First-principles data

r2SCAN+rVV10 run on Ta₂VMoO₆ [R3] (remark: doubtful: it includes the strain energy of another functional's geometry) finished: energy of mixing ΔE_mix (reference states: V₃MoO₆ and Ta₃MoO₆, both in space group R3) = -118.8 meV per atom